{"formula": "Al6 Ti1 W1", "sg": "No. 123", "case": "Hf-for-Ti substitution, 1-in-4 replacement", "xc": "DFT-PBE", "substitutional energy [eV]": 0.24}
{"formula": "MgCd2Zn3O6", "sg": "Cm", "case": "Sn substituting for Cd (site 2 of 2), 1 in 6", "xc": "DFT-r2SCAN", "substitutional energy [eV]": 0.16}
{"formula": "Ge2 Sn1", "sg": "No. 156", "case": "B-for-Ge substitution (next to 4 Ge), 1-in-16 replacement", "xc": "DFT-r2SCAN", "substitutional energy [eV]": 1.52}
{"formula": "O1 Pa1 S1", "sg": "No. 216", "case": "N-for-S substitution, 1-in-8 replacement", "xc": "DFT-r2SCAN", "substitutional energy [eV]": -3.18}
{"formula": "MgCNi3", "sg": "R-3m", "case": "B substituting for C, 1 in 7", "xc": "DFT-PBE", "substitutional energy [eV]": -0.55}
{"formula": "Sn4S5Se2Te", "sg": "Cm", "case": "As substituting for Se, 1 in 4", "xc": "DFT (LDA)", "substitutional energy [eV]": 1.28}
{"formula": "In5 Th3", "sg": "No. 63", "case": "Hg-for-In substitution (site 2 of 3), 1-in-20 replacement", "xc": "MACE-MPA-0 (machine-learned potential)", "substitutional energy [eV]": 0.14}
{"formula": "Si2 Y1", "sg": "No. 191", "case": "Ga-for-Si substitution, 1-in-16 replacement", "xc": "DFT-PBEsol", "substitutional energy [eV]": -0.16}
{"formula": "pyrite-type CdS2", "case": "Se-for-S substitution, 1-in-16 replacement", "xc": "DFT-PBEsol", "substitutional energy [eV]": 0.17}
{"formula": "Ge3 N4", "sg": "No. 220", "case": "O-for-N substitution, 1-in-16 replacement", "xc": "DFT-PBE", "remark": "doubtful: it includes the strain energy of another functional's geometry", "substitutional energy [eV]": -0.71}
{"formula": "Hf3 S5 Se3 Zr1", "sg": "No. 6", "case": "Cl-for-S substitution (site 3 of 5), 1-in-10 replacement", "xc": "DFT-PBE", "remark": "doubtful: it includes the strain energy of another functional's geometry", "substitutional energy [eV]": -0.11}
{"formula": "LuAl3", "sg": "P63/mmc", "case": "Zn substituting for Al, 1 in 18", "xc": "DFT-PBEsol", "substitutional energy [eV]": 0.12}
{"formula": "Al2 As1 Sb1", "sg": "No. 160", "case": "Ge-for-Sb substitution, 1-in-7 replacement", "xc": "DFT-r2SCAN", "substitutional energy [eV]": 0.86}
{"formula": "La", "sg": "No. 139", "case": "Zr at a substitutional site, 1-in-36 replacement", "xc": "DFT-PBE", "remark": "doubtful: it includes the strain energy of another functional's geometry", "substitutional energy [eV]": 0.70}
{"formula": "Al4 S1 Se3", "sg": "No. 156", "case": "Cl-for-S substitution, 1-in-4 replacement", "xc": "DFT (LDA)", "remark": "doubtful: it includes the strain energy of another functional's geometry", "substitutional energy [eV]": 0.75}
{"formula": "Al3 Lu1 O6", "sg": "No. 146", "case": "Hg-for-Al substitution (site 1 of 3), 1-in-12 replacement", "xc": "PET-OMat-S (machine-learned potential)", "substitutional energy [eV]": 8.02}
{"formula": "LaAlO3", "sg": "Imma", "case": "Ge substituting for Al, 1 in 8", "xc": "DFT-r2SCAN", "substitutional energy [eV]": 6.68}
{"formula": "Y3In2Al2GaN8", "sg": "Cm", "case": "Ca substituting for Y (site 3 of 3), 1 in 6", "xc": "DFT-PBE", "remark": "doubtful: it includes the strain energy of another functional's geometry", "substitutional energy [eV]": 2.19}
{"formula": "Pb3 S1 Se1 Te1", "sg": "No. 156", "case": "Bi-for-Te substitution, 1-in-4 replacement", "xc": "DFT-PBE", "substitutional energy [eV]": 1.71}
{"formula": "Cd3 S1 Se2", "sg": "No. 8", "case": "As-for-S substitution (site 1 of 2), 1-in-6 replacement", "xc": "BLYP", "remark": "doubtful: it includes the strain energy of another functional's geometry", "substitutional energy [eV]": 2.26}
{"formula": "TlInP2", "sg": "Cm", "case": "Ge substituting for In, under -2% of biaxial strain in the (11-20) plane ({110} on the underlying cubic axes), 1 in 9", "xc": "DFT-PBE", "substitutional energy [eV]": 0.89}
{"formula": "Al1 Re2", "sg": "No. 139", "case": "Ti-for-Re substitution, 1-in-18 replacement", "xc": "LAK", "remark": "doubtful: it includes the strain energy of another functional's geometry", "substitutional energy [eV]": -0.12}
{"formula": "BiSb3Se3Te3", "sg": "Cm", "case": "Cl substituting for Se (next to 6 Sb), 1 in 9", "xc": "PBE+D3(BJ)", "substitutional energy [eV]": -0.19}
{"formula": "RuBr3", "sg": "P63/mcm", "case": "I substituting for Br, 1 in 18", "xc": "PET-MAD-S 1.6 (machine-learned potential)", "remark": "doubtful: it includes the strain energy of another functional's geometry", "substitutional energy [eV]": 0.34}